Simulation summary

Compound; Symmetry; Theory; Result
MnGeSe₄; #10; r2SCAN+rVV10; "√⟨u_a²⟩ of Se at 298 K 0.093 Å; r.m.s. amplitude of vibration of selenium parallel to the b axis at 298 K 0.095 Å; square root of the c-axis mean-square displacement (MSD) of Se at 298 K 0.116 Å"
Sr2OTe; P4/nmm; r2SCAN+rVV10; "square root of the c-axis mean-square displacement (MSD) of Sr at 298 K 0.111 Å; rms thermal displacement of Sr atoms normal to the c axis at 298 K 0.103 Å; square root of the c-axis mean-square displacement (MSD) of O at 298 K 0.095 Å; rms thermal displacement of O atoms normal to the c axis at 298 K 0.101 Å; square root of the c-axis mean-square displacement (MSD) of Te at 298 K 0.106 Å; rms thermal displacement of Te atoms normal to the c axis at 298 K 0.107 Å"
Zr₆C₃N₂; #12; r2SCAN; "√⟨u_a²⟩ of N at 298 K 0.065 Å; r.m.s. amplitude of vibration of nitrogen parallel to the b axis at 298 K 0.065 Å; square root of the c-axis mean-square displacement (MSD) of N at 298 K 0.060 Å"
MgB₂O₄; #60; r2SCAN; "√⟨u_a²⟩ of Mg at 298 K 0.118 Å; r.m.s. amplitude of vibration of magnesium parallel to the b axis at 298 K 0.100 Å; square root of the c-axis mean-square displacement (MSD) of Mg at 298 K 0.089 Å; √⟨u_a²⟩ of B at 298 K 0.087 Å; r.m.s. amplitude of vibration of boron parallel to the b axis at 298 K 0.076 Å; square root of the c-axis mean-square displacement (MSD) of B at 298 K 0.096 Å"
BaAl2P2; P21/c; r2SCAN; "√⟨u_a²⟩ of P at 298 K 0.091 Å; r.m.s. amplitude of vibration of phosphorus parallel to the b axis at 298 K 0.095 Å; square root of the c-axis mean-square displacement (MSD) of P at 298 K 0.092 Å"
hafnium copper germanide (HfCuGe); #139; r2SCAN; "square root of the c-axis mean-square displacement (MSD) of Hf at 298 K 0.064 Å; rms thermal displacement of Hf atoms normal to the c axis at 298 K 0.062 Å; square root of the c-axis mean-square displacement (MSD) of Cu at 298 K 0.076 Å; rms thermal displacement of Cu atoms normal to the c axis at 298 K 0.088 Å; square root of the c-axis mean-square displacement (MSD) of Ge at 298 K 0.069 Å; rms thermal displacement of Ge atoms normal to the c axis at 298 K 0.063 Å"
MnAsSe₄; #12; r2SCAN+rVV10; "√⟨u_a²⟩ of Mn at 298 K 0.136 Å; r.m.s. amplitude of vibration of manganese parallel to the b axis at 298 K 0.084 Å; square root of the c-axis mean-square displacement (MSD) of Mn at 298 K 0.080 Å; √⟨u_a²⟩ of As at 298 K 0.152 Å; r.m.s. amplitude of vibration of arsenic parallel to the b axis at 298 K 0.089 Å; square root of the c-axis mean-square displacement (MSD) of As at 298 K 0.088 Å"
Mn₃OF₅; #12; r2SCAN+U; "√⟨u_a²⟩ of F at 298 K 0.115 Å; r.m.s. amplitude of vibration of fluorine parallel to the b axis at 298 K 0.112 Å; square root of the c-axis mean-square displacement (MSD) of F at 298 K 0.123 Å"
Cu2ZnSnSe4; I-42m; r2SCAN; "square root of the c-axis mean-square displacement (MSD) of Cu at 298 K 0.137 Å; rms thermal displacement of Cu atoms normal to the c axis at 298 K 0.130 Å; square root of the c-axis mean-square displacement (MSD) of Zn at 298 K 0.116 Å; rms thermal displacement of Zn atoms normal to the c axis at 298 K 0.115 Å; square root of the c-axis mean-square displacement (MSD) of Sn at 298 K 0.098 Å; rms thermal displacement of Sn atoms normal to the c axis at 298 K 0.098 Å"
strontium calcium platinum oxide (Sr₃CaPtO₆); #167; r2SCAN; "square root of the c-axis mean-square displacement (MSD) of O at 298 K 0.076 Å; rms thermal displacement of O atoms normal to the c axis at 298 K 0.084 Å"
Sm₄O₄Se₃; #38; r2SCAN; "√⟨u_a²⟩ of Sm at 298 K 0.077 Å; r.m.s. amplitude of vibration of samarium parallel to the b axis at 298 K 0.068 Å; square root of the c-axis mean-square displacement (MSD) of Sm at 298 K 0.078 Å; √⟨u_a²⟩ of O at 298 K 0.079 Å; r.m.s. amplitude of vibration of oxygen parallel to the b axis at 298 K 0.072 Å; square root of the c-axis mean-square displacement (MSD) of O at 298 K 0.091 Å"
silver zinc fluoride (AgZnF₃); #148; r2SCAN; "square root of the c-axis mean-square displacement (MSD) of Ag at 298 K 0.138 Å; rms thermal displacement of Ag atoms normal to the c axis at 298 K 0.162 Å; square root of the c-axis mean-square displacement (MSD) of Zn at 298 K 0.139 Å; rms thermal displacement of Zn atoms normal to the c axis at 298 K 0.120 Å; square root of the c-axis mean-square displacement (MSD) of F at 298 K 0.158 Å; rms thermal displacement of F atoms normal to the c axis at 298 K 0.148 Å"
chromium titanium telluride (Cr₂TiTe₄); #12; r2SCAN+rVV10; "√⟨u_a²⟩ of Cr at 298 K 0.092 Å; r.m.s. amplitude of vibration of chromium parallel to the b axis at 298 K 0.090 Å; square root of the c-axis mean-square displacement (MSD) of Cr at 298 K 0.088 Å; √⟨u_a²⟩ of Ti at 298 K 0.084 Å; r.m.s. amplitude of vibration of titanium parallel to the b axis at 298 K 0.096 Å; square root of the c-axis mean-square displacement (MSD) of Ti at 298 K 0.090 Å"
Sc-Rh-Zn-Ga compound Sc₂Rh₄ZnGa; #123; r2SCAN; "square root of the c-axis mean-square displacement (MSD) of Ga at 298 K 0.074 Å; rms thermal displacement of Ga atoms normal to the c axis at 298 K 0.072 Å"
Fe₃B₇O₁₄; #9; r2SCAN+U; "√⟨u_a²⟩ of O at 298 K 0.063 Å; r.m.s. amplitude of vibration of oxygen parallel to the b axis at 298 K 0.063 Å; square root of the c-axis mean-square displacement (MSD) of O at 298 K 0.068 Å"
CuInSiS4; I-4; r2SCAN; "square root of the c-axis mean-square displacement (MSD) of Cu at 298 K 0.126 Å; rms thermal displacement of Cu atoms normal to the c axis at 298 K 0.128 Å; square root of the c-axis mean-square displacement (MSD) of In at 298 K 0.113 Å; rms thermal displacement of In atoms normal to the c axis at 298 K 0.100 Å; square root of the c-axis mean-square displacement (MSD) of Si at 298 K 0.089 Å; rms thermal displacement of Si atoms normal to the c axis at 298 K 0.095 Å"
Mn-Pd compound MnPd₂; #62; r2SCAN; "√⟨u_a²⟩ of Mn at 298 K 0.082 Å; r.m.s. amplitude of vibration of manganese parallel to the b axis at 298 K 0.081 Å; square root of the c-axis mean-square displacement (MSD) of Mn at 298 K 0.080 Å; √⟨u_a²⟩ of Pd at 298 K 0.076 Å; r.m.s. amplitude of vibration of palladium parallel to the b axis at 298 K 0.075 Å; square root of the c-axis mean-square displacement (MSD) of Pd at 298 K 0.077 Å"
niobium selenide (Nb₂Se₉); #2; r2SCAN+rVV10; "√⟨u_a²⟩ of Nb at 298 K 0.109 Å; r.m.s. amplitude of vibration of niobium parallel to the b axis at 298 K 0.108 Å; square root of the c-axis mean-square displacement (MSD) of Nb at 298 K 0.107 Å; √⟨u_a²⟩ of Se at 298 K 0.137 Å; r.m.s. amplitude of vibration of selenium parallel to the b axis at 298 K 0.136 Å; square root of the c-axis mean-square displacement (MSD) of Se at 298 K 0.134 Å"
yttrium scandium iridium oxide (YScIrO₆); #163; r2SCAN; "square root of the c-axis mean-square displacement (MSD) of O at 298 K 0.087 Å; rms thermal displacement of O atoms normal to the c axis at 298 K 0.080 Å"
LaGeBO5; P31; r2SCAN; "square root of the c-axis mean-square displacement (MSD) of O at 298 K 0.081 Å; rms thermal displacement of O atoms normal to the c axis at 298 K 0.096 Å"
strontium yttrium zirconium oxide (Sr₂YZrO₆); #14; r2SCAN; "√⟨u_a²⟩ of Sr at 298 K 0.094 Å; r.m.s. amplitude of vibration of strontium parallel to the b axis at 298 K 0.091 Å; square root of the c-axis mean-square displacement (MSD) of Sr at 298 K 0.101 Å; √⟨u_a²⟩ of Y at 298 K 0.076 Å; r.m.s. amplitude of vibration of yttrium parallel to the b axis at 298 K 0.073 Å; square root of the c-axis mean-square displacement (MSD) of Y at 298 K 0.078 Å"
orthorhombic perovskite CaVO₃; -; r2SCAN+U; "√⟨u_a²⟩ of Ca at 298 K 0.086 Å; r.m.s. amplitude of vibration of calcium parallel to the b axis at 298 K 0.083 Å; square root of the c-axis mean-square displacement (MSD) of Ca at 298 K 0.086 Å; √⟨u_a²⟩ of V at 298 K 0.058 Å; r.m.s. amplitude of vibration of vanadium parallel to the b axis at 298 K 0.061 Å; square root of the c-axis mean-square displacement (MSD) of V at 298 K 0.061 Å"
(H₃O)Nd(SO₄)₂; #14; r2SCAN+rVV10; "√⟨u_a²⟩ of Nd at 298 K 0.092 Å; r.m.s. amplitude of vibration of neodymium parallel to the b axis at 298 K 0.072 Å; square root of the c-axis mean-square displacement (MSD) of Nd at 298 K 0.080 Å; √⟨u_a²⟩ of H at 298 K 0.183 Å; r.m.s. amplitude of vibration of hydrogen parallel to the b axis at 298 K 0.230 Å; square root of the c-axis mean-square displacement (MSD) of H at 298 K 0.209 Å"
Ca₂GeO₄; #70; r2SCAN; "√⟨u_a²⟩ of O at 298 K 0.093 Å; r.m.s. amplitude of vibration of oxygen parallel to the b axis at 298 K 0.091 Å; square root of the c-axis mean-square displacement (MSD) of O at 298 K 0.092 Å"
CuScOSe; #129; r2SCAN; "square root of the c-axis mean-square displacement (MSD) of Cu at 298 K 0.137 Å; rms thermal displacement of Cu atoms normal to the c axis at 298 K 0.127 Å; square root of the c-axis mean-square displacement (MSD) of Sc at 298 K 0.089 Å; rms thermal displacement of Sc atoms normal to the c axis at 298 K 0.079 Å; square root of the c-axis mean-square displacement (MSD) of O at 298 K 0.095 Å; rms thermal displacement of O atoms normal to the c axis at 298 K 0.073 Å"
CuAlGeSe₄; #82; r2SCAN; "square root of the c-axis mean-square displacement (MSD) of Cu at 298 K 0.131 Å; rms thermal displacement of Cu atoms normal to the c axis at 298 K 0.125 Å; square root of the c-axis mean-square displacement (MSD) of Al at 298 K 0.096 Å; rms thermal displacement of Al atoms normal to the c axis at 298 K 0.105 Å; square root of the c-axis mean-square displacement (MSD) of Ge at 298 K 0.095 Å; rms thermal displacement of Ge atoms normal to the c axis at 298 K 0.093 Å"
lithium tantalum fluoride (LiTaF₆); #148; r2SCAN; "square root of the c-axis mean-square displacement (MSD) of Li at 298 K 0.134 Å; rms thermal displacement of Li atoms normal to the c axis at 298 K 0.142 Å; square root of the c-axis mean-square displacement (MSD) of Ta at 298 K 0.099 Å; rms thermal displacement of Ta atoms normal to the c axis at 298 K 0.108 Å; square root of the c-axis mean-square displacement (MSD) of F at 298 K 0.142 Å; rms thermal displacement of F atoms normal to the c axis at 298 K 0.147 Å"
sodium niobium sulfide (NaNbS₆); #9; r2SCAN; "√⟨u_a²⟩ of Na at 298 K 0.200 Å; r.m.s. amplitude of vibration of sodium parallel to the b axis at 298 K 0.184 Å; square root of the c-axis mean-square displacement (MSD) of Na at 298 K 0.211 Å; √⟨u_a²⟩ of Nb at 298 K 0.109 Å; r.m.s. amplitude of vibration of niobium parallel to the b axis at 298 K 0.115 Å; square root of the c-axis mean-square displacement (MSD) of Nb at 298 K 0.089 Å"
rhodium tin sulfide (RhSnS); #14; r2SCAN; "√⟨u_a²⟩ of Rh at 298 K 0.060 Å; r.m.s. amplitude of vibration of rhodium parallel to the b axis at 298 K 0.060 Å; square root of the c-axis mean-square displacement (MSD) of Rh at 298 K 0.061 Å; √⟨u_a²⟩ of Sn at 298 K 0.071 Å; r.m.s. amplitude of vibration of tin parallel to the b axis at 298 K 0.068 Å; square root of the c-axis mean-square displacement (MSD) of Sn at 298 K 0.071 Å"
Ruddlesden–Popper K₂NiF₄; -; r2SCAN+U; "square root of the c-axis mean-square displacement (MSD) of K at 298 K 0.106 Å; rms thermal displacement of K atoms normal to the c axis at 298 K 0.125 Å; square root of the c-axis mean-square displacement (MSD) of Ni at 298 K 0.088 Å; rms thermal displacement of Ni atoms normal to the c axis at 298 K 0.076 Å; square root of the c-axis mean-square displacement (MSD) of F at 298 K 0.116 Å; rms thermal displacement of F atoms normal to the c axis at 298 K 0.121 Å"
YSb₃O₉; #11; r2SCAN; "√⟨u_a²⟩ of Y at 298 K 0.057 Å; r.m.s. amplitude of vibration of yttrium parallel to the b axis at 298 K 0.060 Å; square root of the c-axis mean-square displacement (MSD) of Y at 298 K 0.071 Å; √⟨u_a²⟩ of Sb at 298 K 0.053 Å; r.m.s. amplitude of vibration of antimony parallel to the b axis at 298 K 0.051 Å; square root of the c-axis mean-square displacement (MSD) of Sb at 298 K 0.053 Å"
barium bismuth sulfide (Ba₂Bi₂S₅); #12; r2SCAN+rVV10; "√⟨u_a²⟩ of Ba at 298 K 0.114 Å; r.m.s. amplitude of vibration of barium parallel to the b axis at 298 K 0.125 Å; square root of the c-axis mean-square displacement (MSD) of Ba at 298 K 0.137 Å; √⟨u_a²⟩ of Bi at 298 K 0.112 Å; r.m.s. amplitude of vibration of bismuth parallel to the b axis at 298 K 0.100 Å; square root of the c-axis mean-square displacement (MSD) of Bi at 298 K 0.120 Å"